Simulation summary

crystal & space group & expt. & theory & result \\
\hline
Tl$_3$OF & P2$_1$/m & - & r2SCAN+rVV10 shifted to the HSE06 gap & n$_∞$ 2.66; high-frequency dielectric constant 7.09; RI at 589 nm 3.20; birefringence in the long-wavelength limit 0.270; Δn(589 nm) 0.460; optical absorption edge at 1 μm⁻¹ (direct transitions only) 1.45 eV \\
ordered Cs$_{0.5}$K$_{0.5}$GaH$_4$ & R$\bar{3}$ & - & r2SCAN shifted to the HSE06 gap & n$_∞$ 1.59; high-frequency dielectric constant 2.54; RI at 589 nm 1.62; birefringence in the long-wavelength limit 0.005; Δn(589 nm) 0.005; Abbe number V$_d$ 32 \\
C13H9N3O5 & P21 & - & r2SCAN+rVV10 shifted to the HSE06 gap & n$_∞$ 1.91; high-frequency dielectric constant 3.63; RI at 589 nm 2.01; birefringence in the long-wavelength limit 0.380; Δn(589 nm) 0.466; Abbe number V$_d$ 9.1 \\
C14H12CdN8S2 & C2/c & - & r2SCAN+rVV10 shifted to the HSE06 gap & n$_∞$ 1.80; high-frequency dielectric constant 3.23; RI at 589 nm 1.84; birefringence in the long-wavelength limit 0.207; Δn(589 nm) 0.224; Abbe number V$_d$ 28 \\
SmDyBr3 & C2/m & - & r2SCAN+rVV10 shifted to the HSE06 gap & n$_∞$ 2.76; high-frequency dielectric constant 7.60; RI at 589 nm 2.34; birefringence in the long-wavelength limit 0.291; Δn(589 nm) 0.965; optical absorption edge at 1 μm⁻¹ (direct transitions only) 1.29 eV \\
C14H20N6O8S2Zn & P-1 & - & r2SCAN+rVV10 shifted to the HSE06 gap & n$_∞$ 1.86; high-frequency dielectric constant 3.44; RI at 589 nm 1.98; birefringence in the long-wavelength limit 0.565; Δn(589 nm) 0.798; optical absorption edge at 1 μm⁻¹ (direct transitions only) 2.87 eV \\
BaMg$_2$CrH$_8$ & P$\bar{3}$m1 & - & r2SCAN shifted to the HSE06 gap & n$_∞$ 2.38; high-frequency dielectric constant 5.68; RI at 589 nm 1.39; birefringence in the long-wavelength limit 0.517; Δn(589 nm) 1.410; optical absorption edge at 1 μm⁻¹ (direct transitions only) 1.48 eV \\
RbLaTe$_4$ & P4/nbm & - & r2SCAN+rVV10 shifted to the HSE06 gap & n$_∞$ 2.88; high-frequency dielectric constant 8.27; RI at 589 nm 4.02; birefringence in the long-wavelength limit 0.755; Δn(589 nm) 1.774; optical absorption edge at 1 μm⁻¹ (direct transitions only) 1.91 eV \\
Li3CuSe2 & Ibam & - & r2SCAN shifted to the HSE06 gap & n$_∞$ 2.17; high-frequency dielectric constant 4.70; RI at 589 nm 2.27; birefringence in the long-wavelength limit 0.014; Δn(589 nm) 0.008; Abbe number V$_d$ 16 \\
K3Na3ScBr8 & R-3m & - & r2SCAN+rVV10 shifted to the HSE06 gap & n$_∞$ 1.67; high-frequency dielectric constant 2.80; RI at 589 nm 1.69; birefringence in the long-wavelength limit 0.019; Δn(589 nm) 0.017; optical absorption edge at 1 μm⁻¹ (direct transitions only) 1.67 eV \\
Sr$_4$GeP$_4$ & P4$_2$/nmc & - & r2SCAN+rVV10 shifted to the HSE06 gap & n$_∞$ 2.80; high-frequency dielectric constant 7.87; RI at 589 nm 3.35; birefringence in the long-wavelength limit 0.047; Δn(589 nm) 0.198; optical absorption edge at 1 μm⁻¹ (direct transitions only) 1.57 eV \\
Rb$_3$Dy$_2$HoO$_6$ & C2/m & - & r2SCAN shifted to the HSE06 gap & n$_∞$ 1.83; high-frequency dielectric constant 3.35; RI at 589 nm 1.86; birefringence in the long-wavelength limit 0.062; Δn(589 nm) 0.066; Abbe number V$_d$ 42 \\
RbGeI$_3$ & P2$_1$2$_1$2$_1$ & - & r2SCAN+rVV10 shifted to the HSE06 gap & n$_∞$ 2.35; high-frequency dielectric constant 5.53; RI at 589 nm 2.54; birefringence in the long-wavelength limit 0.079; Δn(589 nm) 0.123; Abbe number V$_d$ 8.5 \\
PbPt(SO$_4$)$_2$ & C2/m & - & r2SCAN shifted to the HSE06 gap & n$_∞$ 1.79; high-frequency dielectric constant 3.22; RI at 589 nm 1.82; birefringence in the long-wavelength limit 0.105; Δn(589 nm) 0.114; Abbe number V$_d$ 44 \\
Cs$_2$RbScF$_6$ & Fm$\bar{3}$m & - & r2SCAN shifted to the HSE06 gap & n$_∞$ 1.49; high-frequency dielectric constant 2.22; RI at 589 nm 1.50; Abbe number V$_d$ 83; optical absorption edge at 1 μm⁻¹ (direct transitions only) 8.98 eV; calculated absorption threshold measured from the band-gap energy 0.16 eV \\
TbDyAg$_2$Te$_4$ & Cmm2 & - & r2SCAN+rVV10 shifted to the HSE06 gap & n$_∞$ 3.09; high-frequency dielectric constant 9.53; RI at 589 nm 3.77; birefringence in the long-wavelength limit 0.087; Δn(589 nm) 0.094; optical absorption edge at 1 μm⁻¹ (direct transitions only) 1.90 eV \\
RbKFe2Se4 & C2 & - & r2SCAN+rVV10 shifted to the HSE06 gap & n$_∞$ 2.41; high-frequency dielectric constant 5.79; RI at 589 nm 2.82; birefringence in the long-wavelength limit 0.248; Δn(589 nm) 0.430; optical absorption edge at 1 μm⁻¹ (direct transitions only) 2.25 eV \\
ordered Cd$_{0.5}$Zn$_{0.5}$Te & P$\bar{4}$m2 & - & r2SCAN+rVV10 shifted to the HSE06 gap & n$_∞$ 2.71; high-frequency dielectric constant 7.35; RI at 589 nm 3.07; birefringence in the long-wavelength limit 0.011; Δn(589 nm) 0.039; optical absorption edge at 1 μm⁻¹ (direct transitions only) 1.88 eV \\
C$_{12}$H$_{12}$N$_2$O$_6$ & P$\bar{1}$ & - & r2SCAN+rVV10 shifted to the HSE06 gap & n$_∞$ 1.74; high-frequency dielectric constant 3.04; RI at 589 nm 1.79; birefringence in the long-wavelength limit 0.441; Δn(589 nm) 0.488; Abbe number V$_d$ 23 \\
NpBr$_4$ & C2/m & - & r2SCAN+rVV10 shifted to the HSE06 gap & n$_∞$ 2.09; high-frequency dielectric constant 4.37; RI at 589 nm 2.29; birefringence in the long-wavelength limit 0.131; Δn(589 nm) 0.186; optical absorption edge at 1 μm⁻¹ (direct transitions only) 2.27 eV \\
AuIr(SO$_4$)$_2$ & C2/m & - & r2SCAN shifted to the HSE06 gap & n$_∞$ 1.82; high-frequency dielectric constant 3.33; RI at 589 nm 1.86; birefringence in the long-wavelength limit 0.040; Δn(589 nm) 0.050; Abbe number V$_d$ 28 \\
BaSrAsH & P6$_3$mc & - & r2SCAN+rVV10 shifted to the HSE06 gap & n$_∞$ 2.42; high-frequency dielectric constant 5.86; RI at 589 nm 2.73; birefringence in the long-wavelength limit 0.044; Δn(589 nm) 0.089; optical absorption edge at 1 μm⁻¹ (direct transitions only) 2.65 eV \\
K2TcF6 & P42/mnm & - & r2SCAN shifted to the HSE06 gap & n$_∞$ 1.44; high-frequency dielectric constant 2.08; RI at 589 nm 1.45; birefringence in the long-wavelength limit 0.013; Δn(589 nm) 0.014; Abbe number V$_d$ 62 \\
HgAlTeI & P3m1 & - & r2SCAN+rVV10 shifted to the HSE06 gap & n$_∞$ 2.47; high-frequency dielectric constant 6.10; RI at 589 nm 2.70; birefringence in the long-wavelength limit 0.100; Δn(589 nm) 0.123; optical absorption edge at 1 μm⁻¹ (direct transitions only) 2.72 eV \\
Rb$_2$KSbF$_6$ & R3 & - & r2SCAN shifted to the HSE06 gap & n$_∞$ 1.53; high-frequency dielectric constant 2.33; RI at 589 nm 1.54; birefringence in the long-wavelength limit 0.022; Δn(589 nm) 0.024; Abbe number V$_d$ 41 \\
Ra3Mn2RuO9 & R3m & - & r2SCAN+U shifted to the HSE06 gap & n$_∞$ 2.35; high-frequency dielectric constant 5.50; RI at 589 nm 2.64; birefringence in the long-wavelength limit 0.199; Δn(589 nm) 0.437; optical absorption edge at 1 μm⁻¹ (direct transitions only) 2.10 eV \\
K2AgSbCl6 & P-1 & - & r2SCAN+rVV10 shifted to the HSE06 gap & n$_∞$ 2.00; high-frequency dielectric constant 4.02; RI at 589 nm 2.12; birefringence in the long-wavelength limit 0.039; Δn(589 nm) 0.056; Abbe number V$_d$ 11 \\
Al$_2$O$_3$ & R3m & Al2O3 (corundum, R-3c): size of the birefringence 0.008 (ruby and sapphire varieties); Al2O3 (phase not stated): electronic permittivity 3.1; Al2O3 (sapphire, R-3c): refractive index 1.769 (at 589.3 nm, 293 K) & r2SCAN shifted to the HSE06 gap & n$_∞$ 1.71; high-frequency dielectric constant 2.92; RI at 589 nm 1.72; birefringence in the long-wavelength limit 0.046; Δn(589 nm) 0.046; Abbe number V$_d$ 77 \\
CsZnAcF$_6$ & Imma & - & r2SCAN shifted to the HSE06 gap & n$_∞$ 1.50; high-frequency dielectric constant 2.24; RI at 589 nm 1.51; birefringence in the long-wavelength limit 0.008; Δn(589 nm) 0.008; Abbe number V$_d$ 92 \\
WOBr$_4$ & I4 & - & r2SCAN+rVV10 shifted to the HSE06 gap & n$_∞$ 2.65; high-frequency dielectric constant 7.03; RI at 589 nm 3.56; birefringence in the long-wavelength limit 0.499; Δn(589 nm) 1.302; optical absorption edge at 1 μm⁻¹ (direct transitions only) 1.81 eV \\
KMnP$_3$O$_9$ & R3 & - & r2SCAN+U shifted to the HSE06 gap & n$_∞$ 1.51; high-frequency dielectric constant 2.29; RI at 589 nm 1.53; birefringence in the long-wavelength limit 0.018; Δn(589 nm) 0.019; Abbe number V$_d$ 72 \\
PbIBr & Pnma & - & r2SCAN shifted to the HSE06 gap + SOC & n$_∞$ 2.63; high-frequency dielectric constant 6.94; RI at 589 nm 2.95; birefringence in the long-wavelength limit 0.170; Δn(589 nm) 0.273; optical absorption edge at 1 μm⁻¹ (direct transitions only) 2.65 eV \\